Calculated properties

Task: estimate the r2SCAN + T-matrix and Boltzmann transport result for the point defect W_Ge in rutile GeO2 (orientation-averaged, 1E20 defects/cm3, defect charge +1 e, 1 unpaired e⁻, free-carrier scattering not included) (remark: this method missed its lab check on dopants that give free carriers; the defect's scattering is probably a little low; leaves out scattering by the defect's spin or reorientation).
Answer: relative lowering of the 300 K lattice thermal conductivity 25 % and increase in inverse thermal conductivity at 300 K 6.1 m K/kW

Q: What does PBEsol (partly with r2SCAN force constants) + T-matrix and Boltzmann transport give for the point defect Gd_Ga in β-Ga2O3 (Ga(oct) site, charge state 0, [defect] = 1 × 10²⁰ cm⁻³, directional average) (remark: the same calculation in r2SCAN missed its lab check; probably a little high, from the phonon mesh)?
A: The relative lowering of the 300 K lattice thermal conductivity is 28 % and the increase in inverse thermal conductivity at 300 K is 23 m K/kW.

Q: What does PBEsol (partly with r2SCAN force constants) + T-matrix and Boltzmann transport give for O on Te's site in ZnTe in F-43m (neutral, O relaxed off the site, 1e20 defects/cm³) (remark: the same calculation in r2SCAN missed its lab check)?
A: The relative lowering of the 300 K lattice thermal conductivity is 66 % and the increase in inverse thermal conductivity at 300 K is 89 m K/kW.

Q: What does HSE06 (partly with r2SCAN force constants) + T-matrix and Boltzmann transport give for the point defect Na_Ge in Ge (charge state -3, off-site Na (interstitial–vacancy-like), free-carrier scattering neglected, defect concentration 1×10²⁰ cm⁻³) (remark: the same calculation in r2SCAN missed its lab check on dopants that give free carriers; from a small supercell, whose images affect the defect strongly; rough, as an atom is too loosely held to be harmonic)?
A: The relative lowering of the 300 K lattice thermal conductivity is 61 % and the increase in inverse thermal conductivity at 300 K is 23 m K/kW.

Q: What does r2SCAN + T-matrix and Boltzmann transport give for the point defect I_C in 3C-SiC in F-43m, no. 216 (charge state +1, free-carrier scattering neglected, defect concentration 1 × 10²⁰ cm⁻³) (remark: this method missed its lab check on dopants that give free carriers; the defect's scattering is probably a little low; may not be converged in the phonon mesh)?
A: The relative lowering of the 300 K lattice thermal conductivity is 64 % and the increase in inverse thermal conductivity at 300 K is 3.6 m K/kW.

Task: estimate the r2SCAN + T-matrix and Boltzmann transport result for the point defect H_i in zinc-blende AlP in F-43m, no. 216 (charge state -1, free-carrier scattering neglected, defect concentration 1 × 10²⁰ cm⁻³) (remark: this method missed its lab check on dopants that give free carriers; the defect's scattering is probably a little low).
Answer: relative lowering of the 300 K lattice thermal conductivity 54 % and increase in inverse thermal conductivity at 300 K 11 m K/kW

Task: estimate the HSE06 (partly with r2SCAN force constants) + T-matrix and Boltzmann transport result for the point defect Co_In in GaInZnO4 in R3m, no. 160 (ordered model, q = +1, 1 unpaired electron(s), no phonon–free-carrier scattering, 1×10²⁰ cm⁻³ defects, direction-averaged) (remark: the same calculation in r2SCAN missed its lab check on dopants that give free carriers; the defect's scattering is probably a little low; leaves out scattering by the defect's spin or reorientation; the change in the bonds probably reaches beyond the atoms calculated; the real, disordered material conducts heat much less well; probably a little high, from the phonon mesh).
Answer: relative lowering of the 300 K lattice thermal conductivity 11 % and increase in inverse thermal conductivity at 300 K 5.2 m K/kW

Q: What does HSE06 (partly with r2SCAN force constants) + T-matrix and Boltzmann transport give for the point defect P_i in GaN (charge state 0, 1 unpaired electron, defect density 1e20 cm⁻³, isotropic average) (remark: the same calculation in r2SCAN missed its lab check; leaves out scattering by the defect's spin or reorientation; from a small supercell, whose images affect the defect strongly)?
A: The relative lowering of the 300 K lattice thermal conductivity is 57 % and the increase in inverse thermal conductivity at 300 K is 5.6 m K/kW.

Task: estimate the PBEsol (partly with r2SCAN force constants) + T-matrix and Boltzmann transport result for the point defect Fe_i in InN (orientation-averaged, defect charge +2, spin moment 4 μ_B, concentration 1·10²⁰ cm⁻³, neglecting scattering by free electrons and holes) (remark: the same calculation in r2SCAN missed its lab check on dopants that give free carriers; the defect's scattering is probably a little low; leaves out scattering by the defect's spin or reorientation; the host's gap nearly or wholly closes in this functional).
Answer: relative lowering of the 300 K lattice thermal conductivity 55 % and increase in inverse thermal conductivity at 300 K 11 m K/kW

Q: What does HSE06 (partly with r2SCAN force constants) + T-matrix and Boltzmann transport give for the point defect Zr_Mg in MgO (charge state +1, 1 unpaired electron, free-carrier scattering neglected, defect concentration 1 × 10²⁰ cm⁻³) (remark: the same calculation in r2SCAN missed its lab check on dopants that give free carriers; the defect's scattering is probably a little low; leaves out scattering by the defect's spin or reorientation)?
A: The relative lowering of the 300 K lattice thermal conductivity is 27 % and the increase in inverse thermal conductivity at 300 K is 6.9 m K/kW.

Q: What does PBEsol (partly with r2SCAN force constants) + T-matrix and Boltzmann transport give for the point defect F_i in monoclinic HfO2 (defects of charge -1 at 1×10²⁰ cm⁻³, no scattering by free electrons or holes, mean over crystal directions) (remark: the same calculation in r2SCAN missed its lab check on dopants that give free carriers; the defect's scattering is probably a little low; the host's anharmonic force constants fit less well than usual)?
A: The relative lowering of the 300 K lattice thermal conductivity is 19 % and the increase in inverse thermal conductivity at 300 K is 18 m K/kW.

Q: What does HSE06 (partly with r2SCAN force constants) + T-matrix and Boltzmann transport give for the point defect Si_Zn in ZnSe (charge state +2, free-carrier scattering neglected, defect concentration 1 × 10²⁰ cm⁻³) (remark: the same calculation in r2SCAN missed its lab check on dopants that give free carriers; the defect's scattering is probably a little low)?
A: The relative lowering of the 300 K lattice thermal conductivity is 28 % and the increase in inverse thermal conductivity at 300 K is 22 m K/kW.

Task: estimate the r2SCAN + T-matrix and Boltzmann transport result for N on Sb's site in zinc-blende GaSb in F-43m (neutral, 1e20 defects/cm³) (remark: this method missed its lab check).
Answer: relative lowering of the 300 K lattice thermal conductivity 37 % and increase in inverse thermal conductivity at 300 K 16 m K/kW

Q: What does r2SCAN + T-matrix and Boltzmann transport give for the point defect Si_i in cubic In2O3 (charge state +4, free-carrier scattering neglected, defect concentration 1 × 10²⁰ cm⁻³) (remark: this method missed its lab check on dopants that give free carriers; the defect's scattering is probably a little low)?
A: The relative lowering of the 300 K lattice thermal conductivity is 37 % and the increase in inverse thermal conductivity at 300 K is 43 m K/kW.

Q: What does HSE06 (partly with r2SCAN force constants) + T-matrix and Boltzmann transport give for Br on Si's site in diamond cubic Si in Fd-3m (charge +2, 1 unpaired electron, no free-carrier scattering, 1e20 defects/cm³) (remark: the same calculation in r2SCAN missed its lab check on dopants that give free carriers; leaves out scattering by the defect's spin or reorientation; from a small supercell, whose images affect the defect strongly; rough, as an atom is too loosely held to be harmonic)?
A: The relative lowering of the 300 K lattice thermal conductivity is 66 % and the increase in inverse thermal conductivity at 300 K is 11 m K/kW.

Task: estimate the HSE06 (partly with r2SCAN force constants) + T-matrix and Boltzmann transport result for the point defect Al_i in InAs (charge state +3, free-carrier scattering neglected, defect concentration 1 × 10²⁰ cm⁻³) (remark: the same calculation in r2SCAN missed its lab check on dopants that give free carriers; the defect's scattering is probably a little low).
Answer: relative lowering of the 300 K lattice thermal conductivity 45 % and increase in inverse thermal conductivity at 300 K 31 m K/kW